Computed values

r²SCAN predicts that AuC$_2$Hf$_4$Si (P$\bar{6}$m2, no. 187) has an interband ε$_2$ at 3 eV of 12 and an interband ε$_2$ at 5 eV of 8.4.
r²SCAN predicts that GdScZn$_4$ (P6/mmm, no. 191) has an on-site magnetic moment m_Gd of 7.28 μ_B and an on-site magnetic moment m_Sc of 0.08 μ_B.
r²SCAN gives kurgantaite SrCaB$_5$O$_9$Cl·H$_2$O an electron m* at 11° relative to [1$\bar{1}$0] of 0.49 mₑ, an electron m* at 10° relative to [111] of 0.56 mₑ and an electron effective mass at 15° from the normal to the ab plane of 0.65 mₑ.
r²SCAN gives Ni8IrS8 (Fm-3m) a reflectivity for light of wavelength 450 nm of 41 %, a reflectivity for light of wavelength 550 nm of 55 %, a reflectivity for light of wavelength 633 nm of 56 % and a reflectivity for light of wavelength 650 nm of 55 %.